gaseous Re(NMe2), name: (dimethylamido)rhenium; ωB97X-D3(BJ); Re–N separation 1.905 Å